LAK on r²SCAN geometries gives an O atom (bonded to 2 In, 1 Ga and 1 Zn at 1.87 to 2.30 Å) in low-density amorphous structure of InGaZnO4 at 4.75 grams per cubic centimetre (pristine, quenched model 2) (remark: such values missed their lab check; a learned potential made the glass) a C_Q(¹⁷O) of -2.12 MHz.